We ran r2SCAN+rVV10 on LaTiAs2 [Pbcm] and found that its ρ_calc is 5.94 g/cc, its energy relative to competing phases is 73 meV/atom, its E_coh per atom is 5.20 eV/atom and its DOS at the Fermi level is 0.45 per eV per atom.
When InGe3N3 [C2/m] is calculated with r2SCAN, the formation energy per atom is 0.02 eV/atom.
When Sc16IrZnGa6Al8 [Fm-3m] is calculated with PBEsol, the G-modulus is 40 GPa and the E-modulus is 103 GPa.
When a (11-1)-oriented surface of La5Ni2 [C2/c] (no spin) is calculated with r2SCAN, the E_vac − EF is 2.71 eV.